Simulation summary

Formula; Case; Functional; Remark; Work function of the unfunctionalized surface [eV]
bare Ir(111); ordered monolayer of the amine C8H19N (R-NH2 → RNH2*, R = octyl), 5.24 molecules per nm², 1 per cell; rev-vdW-DF2; not checked against measurements; 5.79